Simulation summary

formula & symmetry & system & theory & remark & result \\
\hline
AlN & P63mc & B on Al's site at the inversion domain boundary of the type IDB* on (10-10), charge 0 & PBEsol on r2SCAN geometries & not checked against measurements & segregation energy at the site closest to the fault plane (negative = bound) -0.146 eV \\
gallium phosphide (GaP) & F4̄3m & Sc substituting for Ga at the (110) antiphase boundary, after a lateral shift from the ideal structure, charge state 0 & r2SCAN (VASP) & not checked against measurements; the reference site may not be converged & segregation energy at the site closest to the fault plane (negative = bound) 0.789 eV; segregation energy at the lowest-energy site near the fault (negative = bound) -0.173 eV \\
SiC & P63mc & P on Si's site at the single Shockley stacking fault (3,1) on (0001), 4H polytype, Zhdanov numbers counted towards the Si face, charge +1 & r2SCAN (VASP) & not checked against measurements; uncertain by about 0.005 eV from the potential step across the fault & energy change on moving the guest from a bulk cubic site on its lower-energy side of the polar fault to the site nearest the fault plane (negative if bound) 0.040 eV; energy change on moving the guest from a bulk cubic site on its lower-energy side of the polar fault to the lowest-energy site near the fault (negative if bound) 0.000 eV \\
rhodium (Rh) & Fm3̄m & Pb replacing Rh at the coherent twin interface with (111) twin plane & PBEsol on r2SCAN geometries & not checked against measurements & segregation energy at the site closest to the fault plane (negative = bound) -0.039 eV; segregation energy at the lowest-energy site near the fault (negative = bound) -0.035 eV \\